First-principles data

compound & case & theory & remark & segregation energy from a substitutional site in bulk Ru (negative if bound) [eV] \\
\hline
Cu at the [1-210](10-13) STGB in hcp Ru (tilt axis [1-210], boundary plane (10-13)) & solute replacing Ru at 3.6 Å from the GB plane, coverage of 1 atom per 0.67 nm² & r2SCAN & this method missed its lab check & -0.09 \\